DFT results

compound; case; method; remark; IIR per cell (E ⊥ surface) [km/mol]
(101)-oriented alpha-cristobalite SiO₂ with 4.9 Q3 Si-OH surface sites per nm²; "band of the bend of OH bonded to Zr (mixed with the torsion of OH bonded to Si; one mode per cell) at the reacting site after the step Zr-O-H* + HfCl4 → Zr-O-HfCl3* + HCl (earlier: ZrCl4 binds at O-H and loses Cl as HCl, then H2O replaces the grafted group's Cl with OH, releasing HCl (three times)), cell area 1.6 nm²"; r2SCAN+rVV10; "not checked against measurements; the product may have lower forms"; 30